Simulation summary

Crystal & Symmetry & Case & Theory & Remark & Result \\
\hline
AlN & - & (Zn$_{Al}$–H$_{i}$) defect complex, μ$_{tot}$(q = 0) = 0 μB, μ$_{tot}$(q = -1) = 1 μB, q = 0 in a metastable atomic configuration & DD-r2SCAN & one charge is never the lowest (negative U); such values missed their lab check & vertical electron photoionization energy of the defect in charge state -1 5.35 eV; E$_{em}$^vert (h⁺ capture, initial q = -1) 1.30 eV \\
Al(CH$_3$)$_2$Cl* dissociating to Al(CH$_3$)$_2$* + Cl* on Al/Ni-terminated NiAl(110) at 1.2 iPr-amd/nm² & - & 1.64 nm² cell, iPr-amd: N,N'-diisopropylacetamidinate & optB88-vdW//rev-vdW-DF2 & the same calculation in rev-vdW-DF2 missed its lab check on clean surfaces' barriers; the clean surface's cell may differ in width & change in transition-state energy from the clean surface, with both energies relative to the gas 0.45 eV \\
AlV$_2$C & P6$_3$/mmc, no. 194 & tungsten diffusion by exchange with a vacancy, on the Al sublattice, in a pair with one Al vacancy & optB86b-vdW on r2SCAN geometries & the same calculation in r2SCAN missed its lab check; diffusion in real samples may be far faster & diffusion activation energy at the equilibrium vacancy concentration, bulk Al reference 4.22 eV \\
additional palladium atom in the amorphous Ta$_{39}$Al$_{14}$N$_{47}$ matrix & - & initially placed in the largest voids and relaxed, averaged over sites & RPBE on r2SCAN geometries & the same calculation in r2SCAN missed its lab check; a learned potential made the glass; other atoms move most in some hops; single hops understate the barrier to diffusion & lowest barrier for a single hop 0.97 eV; E$_{sol}$(TS) of the lowest-barrier hop, ref. bulk Pd 1.91 eV \\
a 6-atom Co cluster on bare CoSi2(111), ending in a Si-Co-Si trilayer & - & lowest flat-lying form & r2SCAN+rVV10 & the flat form isn't level & shortest Co-Co distance in the cluster 2.38 Å; closest contact with a surface Si atom 2.24 Å; q$_B$(cluster) -0.64 e; net spin magnetization of the cluster by Hirshfeld partitioning 8.9 Bohr magnetons; adhesion energy relative to the free cluster frozen in its supported geometry (positive = bound) 19.96 eV \\
shorted parallel-plate capacitor made of (0001)-oriented WZ ZnO and (111)-oriented, titanium-terminated TiC electrodes & - & 8-cation-layer monodomain film, rock-salt TiC electrodes strained to match it & r2SCAN+rVV10 & this method missed its lab check; the electrode is strained by up to 5.7%; an interface reacted; sensitive to the k-mesh; a band edge is near the Fermi level in r2SCAN+rVV10, so carriers may spill into the film; includes any change in the interface's bonding & Φ$_n$(P away from electrode) − Φ$_n$(P toward electrode) -1.63 eV; effective electrode screening length (λ$_{eff}$) -0.077 Å \\
AlAs & F$\bar{4}$3m, no. 216 & PKA on the As sublattice, primary knock-on atom with 4 bonds to Al, directed along [1 0.08 0.09], 55° from head-on with a bonded neighbor, aimed 1.5 Å wide of the Al atom 4.5 Å ahead, 144-atom system at 0 K & r2SCAN molecular dynamics & not checked against measurements; from the kinematics of one head-on collision with a free atom & threshold H ion energy for any lasting displacement damage 261 eV; threshold He ion energy for any lasting displacement damage 71.1 eV; threshold B ion energy for any lasting displacement damage 31.1 eV; threshold F ion energy for any lasting displacement damage 21.2 eV; threshold Ar ion energy for any lasting displacement damage 15.1 eV; threshold As ion energy for any lasting displacement damage 13.7 eV \\
Sn at the Σ9 (114)[1-10] symmetric tilt grain boundary in fcc Rh & - & substituting for Rh 1.1 Å from the boundary plane, one solute atom per 1.23 nm² & r²SCAN & this method missed its lab check & E$_{seg}$ vs. substitutional solute in bulk Rh (E$_{seg}$ < 0: segregation favored) -0.29 eV \\